DFT results

At the ωB97M-V/C-PCM//B3LYP-D4 level, the oxidation of the Ge–H bond in the Ge cluster model GeH(GeH3)2-H by Br2 in aqueous solution (3 further explicit waters, etchant at 1 mol/L, one-step oxidation) (remark: this method missed its lab check) shows a Gibbs energy of the product complex relative to the separated reactants (25 °C) of -177.5 kJ/mol.
At the RPBE//rev-vdW-DF2 level, cyclo[C(CH2O)CHCHCHCH]* + * → cyclo[C(CH2)CHCHCHCH]* + O* over Rh(100) (remark: not checked against measurements) shows a reaction energy (each species adsorbed separately) of -0.32 eV.
According to r²SCAN+rVV10, the reaction Si-N + HCl → Si-Cl + H-N of one molecule with one Si-N bond in a-SiCN:H with 21 at.% H (modeled as Si46N32C26H28) (at one 1.73 Å bond picked as typical, with the attacked Si bonded to 1 H, 2 N and 1 C, and the leaving N to 3 Si at angles of 123° and 126° to the bond, in the product) (remark: the glass is a bond-switching model; other bonds change too; the molecule splits at another bond first; the attacked bond doesn't fully break) has a Bader charge of the attacked Si of 2.88 e, a Bader charge of the leaving N of -2.06 e, a Bader charge of the molecule's Cl of -0.79 e and a Bader charge of the transferred H of 0.44 e.
At the r²SCAN+rVV10 level, the etch step *W + *OH + HF(g) → *W-F + H2O(g) (HF turning OH into H2O; once the site has reacted with 1 HF) on clean m-WO3(001) (1.08 nm² cell) (remark: not checked against measurements; a better way to the gas may need less; the barrier may be largely the molecule's release from another site) shows an overall barrier (largest rise from any state to a later one, desorption included) of 2.24 eV.